Computed values

formula	system	functional	remark	isotropic ⁶⁹Ga hyperfine coupling a [MHz]	axial ⁶⁹Ga hyperfine coupling b (A∥ = a + 2b) [MHz]
wurtzite gallium nitride	Pt$_{i}$ defect, charge +1, spin 1/2, about C1 symmetry, nucleus: Ga with 4 N at 1.92 to 1.98 Å and 1 Pt at 2.65 Å, 2.65 Å from the atom with the most spin	r2SCAN on HSE06 geometries	the isotropic part lacks core polarization; in a test radical the isotropic part was over 25% off the all-electron value	-23.1	0.63